DFT results

| formula | case | method | remark | vertical charge transition level above the Si0.5Ge0.5 VBM (charge 0 → -1) [eV] | reorganisation energy released in charge state -1 after vertical charge transition from 0 [eV] | vertical charge transition level above the Si0.5Ge0.5 VBM (charge -1 → 0) [eV] | reorganisation energy released in charge state 0 after vertical charge transition from -1 [eV] | offset ΔQ of the potential energy minima in the configuration coordinate diagram, 0/-1 [amu^½ Å] |
|---|---|---|---|---|---|---|---|---|
| Si₂Ge≡Si• centre near the interface of SiO2 on Si0.5Ge0.5(001) pseudomorphically strained to Si | located in Si0.5Ge0.5, interface 2 at a distance of 0.8 Å | HSE06 hybrid DFT | one site in one model; this method failed its lab check on Si and SiC | 0.70 | 0.29 | 0.05 | 0.36 | 2.7 |